Calculated properties

At the DFT-r2SCAN level, an excess helium atom in a-W2N (in one cell, at the most stable site, with nearby atoms N 2.20, W 2.22, N 2.23, N 2.24, W 2.40, N 2.46, N 2.50, W 2.77 Å away) (remark: a learned potential made the glass) shows a lowest of the three local vibrational mode (LVM) frequencies of He in the frozen host of 369 cm^-1, a He vibrational frequency (host atoms fixed, middle of three modes) of 440 cm^-1 and a vibration frequency of the stiffest of the three helium modes in a static host of 627 cm^-1.